DFT results

the AlMgN4NbW(11-20) surface in P3m1, No. 156 was studied in r2SCAN meta-GGA, where its IP equals 3.75 eV.